Calculated properties

Task: estimate the r2SCAN result for U₅Mo₁₀B₂₄ (Pmmn, no. 59).
Answer: boron 2p occupation number per atom 2.3 and normalized first moment of the occupied B 2p projected density of states about E_F -4.84 eV

Q: What does r2SCAN+rVV10 give for Rb₂AuAsS₄ (P2₁/m, no. 11)?
A: The energy above the ground-state hull is 0.0 meV atom⁻¹, the E_coh is 3.38 eV per atom, the theoretical density is 4.22 g/cm3 and the spin-orbit-corrected formation energy per atom is -0.767 eV per atom.

Task: estimate the r2SCAN+rVV10 result for C₁₄H₁₉NO₅ (P1̄, no. 2).
Answer: V/N 8.8 Å^3/atom

Task: estimate the r2SCAN result for Sr4NiSn8 (Pmm2).
Answer: formation energy from the elements -0.45 eV per atom

Q: What does r2SCAN+rVV10 give for Ag₄GeSb₃Te₈ (R3̄m, no. 166)?
A: The average QTAIM atomic volume of Ag is 20.4 Å3, the average QTAIM atomic volume of Ge is 20.4 Å3, the average QTAIM atomic volume of Sb is 25.1 Å3 and the average QTAIM atomic volume of Te is 31.9 Å3.

Task: estimate the r2SCAN+U+rVV10 result for K₂VBr₄ (Cmmm, no. 65).
Answer: absolute value of the nuclear quadrupole coupling constant of vanadium 1.44 MHz and V NQR frequency ν_NQR (highest line) 0.299 MHz

Q: What does r2SCAN+U give for La₂FePdO₆ (C2/m, no. 12)?
A: The depth of the other spin channel's band edge below the valence band maximum is 0.87 eV and the energy separation between the spin-up and spin-down conduction band minima is 0.48 eV.

Task: estimate the r2SCAN result for CaMg₁₄Zr (P4/mmm, no. 123).
Answer: compression modulus 40 GPa

Q: What does r2SCAN+U give for Cs₅CdNi₄F₁₅ (P6₃/mmc, no. 194)?
A: The formation energy from the elements is -2.65 eV per atom.

Q: What does r2SCAN+U give for CdFe₂F₆ (P4₂/mnm, no. 136)?
A: The electron effective mass in the ab plane is 0.53 m_e and the m_e* along c is 0.50 m_e.

Q: What does r2SCAN give for LaEu₂B₂N₄ (Immm, no. 71)?
A: The B–N nearest-neighbor distance is 1.43 Å, the Eu–N nearest-neighbor distance is 2.50 Å and the La–N nearest-neighbor distance is 2.71 Å.

Q: What does r2SCAN+U+rVV10 give for Li₂Mn₂Br₇ (C2/m, no. 12)?
A: The electron effective mass at 3° from [101] is 0.99 m_e, the electron effective mass m_e* along the b direction is 2.5 m_e and the electron effective mass at 7° from [101̄] is 3.1 m_e.

Task: estimate the r2SCAN result for PrSF (P4/nmm, no. 129).
Answer: compression modulus 105 GPa

Task: estimate the r2SCAN+rVV10 result for CsGdSe₄ (P4/nbm, no. 125).
Answer: spacing between the uppermost valence band and the next one of like spin 0.63 eV

Q: What does r2SCAN give for La3As2O7Br (P42/mnm)?
A: The electric field gradient V_zz at As is -28.0 ×10²¹ V/m², the asymmetry parameter of the electric field gradient at As is 0.15, the absolute value of the nuclear quadrupole coupling constant of arsenic is 211 MHz, the As NQR frequency ν_NQR (highest line) is 106 MHz, the electric field gradient V_zz at Br is 2.99 ×10²¹ V/m² and the asymmetry parameter of the electric field gradient at Br is 0.38.

Task: estimate the r2SCAN+U result for AuV2O6 (Ibam).
Answer: formation energy from the elements -1.72 eV per atom